DFT results

crystal & symmetry & system & experiment & theory & remark & result \\
\hline
tetragonal HfO₂ & P4₂/nmc & - & HfO2 (phase not stated): band gap = 5.6 eV & LDA & - & calculated band gap Eg 4.5 eV \\
cubic ScPdP & F4̄3m & - & - & PBEsol+DMFT & - & largest local d moment surviving at long times in the paramagnet 0.007 μB; max. instantaneous d moment 0.795 μB \\
rhombohedral CaPdAs₂O₆ & R3 & - & - & MACE-MPA-0 (machine-learned potential) & - & c44 16.32 GPa; isotropic Poisson ratio (VRH) 0.348; polycrystalline P-wave velocity 4.745 km/s; transverse acoustic velocity vT in polycrystalline form 2.289 km/s; Debye characteristic temperature from elastic data 305.4 K \\
cubic CaMg₃Te₄ & Pm3̄m & - & - & LDA & - & Debye characteristic temperature from elastic data 282.8 K \\
tetragonal W₂Al₃ & P4/m & - & - & LDA & - & volume per atom 15 A^3/atom \\
HfTaSi2C4 & P3m1 & - & - & SevenNet-0 (machine-learned potential) & without LO-TO splitting & highest Γ-point phonon frequency 832 cm^-1 \\
RbCdIrH6 & F-43m & - & - & r²SCAN & - & me* 1.04 m0 \\
orthorhombic TiCuGaAl & Pmmm & - & - & HSE12s & - & lowest zone-center optical phonon frequency (negative if imaginary) 135.7 cm^-1 \\
tetragonal RhNiZn₂ & I4/mmm & - & - & SOGGA & - & volume per atom 12 A^3/atom \\
orthorhombic ordered BeHgS₀.₅Te₁.₅ & Pmm2 & -2% biaxial strain in the (001) plane & - & r²SCAN & - & volume per atom 26 A^3/atom \\
tetragonal MgTaCo₂ & P4/mmm & +1.6% biaxial strain in the (001) plane & - & r2SCAN+rVV10 & - & volume per atom 14 A^3/atom \\
monoclinic ordered Mg₀.₅Zn₀.₅Se₀.₅Te₀.₅ & Cc & - & - & GGA-PBEsol & - & static dielectric constant 9 \\